Computed values

DFT (r2SCAN) predicts that Y3Ru in Cmcm has a ΔEf of -0.27 eV atom⁻¹. r²SCAN+rVV10 predicts that OsOCl3 in P42/mnm has an Os spin moment magnitude (with SOC) of 0.72 μ_B. DFT (r2SCAN) predicts that CsKNa2Li12Si4O16 in I4/m has an Eg (r2SCAN, no SOC) of 5.73 eV. DFT (r2SCAN) predicts that Ca2Ni5Zn12 in R-3m has a Ca-site Vzz of 0.52 ×10²¹ V/m², an asymmetry parameter of the electric field gradient at Ca of 0.00, a magnitude of the Ca quadrupole coupling constant of 0.514 MHz and a highest pure quadrupole resonance frequency of calcium of 0.110 MHz. DFT (r2SCAN) predicts that IrPtP in P21/c has a density of states at the Fermi level with spin-orbit coupling of 0.29 per eV per atom and an E_coh (SOC) of 5.38 eV atom⁻¹. DFT (r2SCAN) gives ScZr2Ga in P4/mmm an interband imaginary permittivity ε″ at 0.5 eV of 70, an interband imaginary permittivity ε″ at 0.75 eV of 56, an interband imaginary permittivity ε″ at 1 eV of 43, an interband imaginary permittivity ε″ at 1.25 eV of 33, an interband imaginary permittivity ε″ at 1.5 eV of 34 and an interband imaginary permittivity ε″ at 2 eV of 24. DFT (r2SCAN) gives ZnGeAsP in R3m a reflectivity for light of wavelength 450 nm of 36 %, a reflectivity for light of wavelength 550 nm of 35 %, a reflectivity for light of wavelength 633 nm of 34 % and a reflectivity for light of wavelength 650 nm of 35 %. DFT (r2SCAN) predicts that Cu3P in P-3m1 has a copper 3d occupation number per atom of 9.7, a centre of gravity of the occupied Cu 3d states with respect to the Fermi energy of -3.74 eV, a phosphorus 3p occupation number per atom of 4.3 and a centre of gravity of the occupied P 3p states with respect to the Fermi energy of -5.26 eV. DFT (r2SCAN) gives Ni3RhGa4 in R3 a minimum nickel–gallium bond distance d_min of 2.41 Å and a minimum rhodium–gallium bond distance d_min of 2.46 Å. DFT (r2SCAN) gives CaCuRhF6 in P42nm a shear modulus G of 19.3 GPa, a tensile modulus of 54.1 GPa, a transverse contraction ratio of 0.40, a ρ_calc of 4.41 g/cm³, a bulk modulus (K) of 85.8 GPa and an elastic anisotropy (universal index) of 2.3. DFT (r2SCAN) predicts that LaAgSi in P63/mmc has a free-carrier plasma energy without interband screening of 1.89 eV, a smallest eigenvalue of the unscreened plasma frequency tensor of 0.95 eV, an energy of the lowest plasmon mode of 12.72 eV, an absorptance averaged over the solar spectrum in the opaque limit of 50 %, a visible light transmittance of a 10 nm film of 34 % and a hyperbolic bandwidth of 0.04 eV. DFT (r2SCAN) predicts that VO2F in P1 has a splitting of the top two valence bands of 0.12 eV. DFT (r2SCAN) gives BaRuAl4 in Pmma a C44 of 19.1 GPa, a C55 of 27.3 GPa and a C66 of 63.1 GPa. DFT (r2SCAN) predicts that ZrMnPt2 in I4/mmm has a largest spin magnetic moment in an atom-centered sphere of 4.11 μ_B. DFT (r2SCAN) predicts that La7Pd5In6Ge3 in P-6 has a minimum palladium–germanium bond distance d_min of 2.55 Å, a minimum palladium–indium bond distance d_min of 2.79 Å, a minimum lanthanum–palladium bond distance d_min of 3.07 Å and a minimum lanthanum–germanium bond distance d_min of 3.16 Å. DFT (r2SCAN) predicts that Y2NiIr3 in R-3m has a C11 of 323 GPa, a C12 of 149 GPa, a C13 of 120 GPa, a C33 of 309 GPa, a C44 of 65.3 GPa and a C14 of 11.8 GPa. r²SCAN + SOC gives Cs3As2Br6Cl3 in P-3m1 a magnitude of the valence-band spin splitting of 0.00 meV, an α (VB spin splitting) of 0.00 eV Å, a SOC-induced conduction-band spin splitting of 0.00 meV and a conduction-band spin-splitting coefficient α of 0.00 eV Å. r²SCAN+U predicts that LiTl2NpCl6 in P21/c has an energy above hull (E_hull) of 39 meV per atom and a ρ_calc of 5.09 g/cm³. DFT (r2SCAN) gives Gd2AlGe2 in C2/c a reflectivity for light of wavelength 450 nm of 51 %, a reflectivity for light of wavelength 550 nm of 48 %, a reflectivity for light of wavelength 633 nm of 49 % and a reflectivity for light of wavelength 650 nm of 49 %. r²SCAN+rVV10 gives C12H14N2S6 in P-1 a hole effective mass at 14° from [110] of 1.6 mₑ and a hole effective mass at 15° from [1−10] of 6.0 mₑ. DFT (r2SCAN) predicts that B19 WIr in Pmma has a K0 of 359 GPa. DFT (r2SCAN) gives Sc2Ir3In in P-3m1 an average interband dielectric loss factor ε″ over the 800–2500 nm band of 57. DFT (r2SCAN) gives Ca12PtZn6 in Im-3 a Ca-site Vzz of 1.41 ×10²¹ V/m², an asymmetry parameter of the electric field gradient at Ca of 0.40, a magnitude of the Ca quadrupole coupling constant of 1.39 MHz, a highest pure quadrupole resonance frequency of calcium of 0.293 MHz, a Pt-site Vzz of 0.00 ×10²¹ V/m² and a Zn-site Vzz of 3.40 ×10²¹ V/m². DFT (r2SCAN) predicts that the 193Ir Mössbauer spectrum of RhIrPdPt in R3m has an Ir isomer shift relative to Ir metal of 0.30 mm/s.